Computed values

Compound & Space group & Case & Theory & Mode kinetic energy fraction on the defect H & Modal KE fraction (O neighbour, 2.24 Å from defect H) & Modal KE fraction (O neighbour, 2.27 Å from defect H) \\
\hline
HfZrO4 & Pc & Y on Hf's site next to interstitial H, polar orthorhombic phase, Hf and Zr in alternate (001) planes, charge -2, C1 symmetry, local vibrational mode: the 3rd highest of 3 & r²SCAN & 0.93 & 0.03 & 0.02 \\